{"formula": "L12 Ni3Co", "case": "(001)-plane biaxial strain: +0.8%", "xc": "HSE06", "remark": "doubtful: the cells may be in different spin or electronic states, so their differences needn't come from the stated change", "volume [Å³ per atom]": 11.0}
{"formula": "SrMgAu2In2 intermetallic", "sg": "P-3m1", "xc": "optPBE-vdW", "volume [Å³ per atom]": 24.9}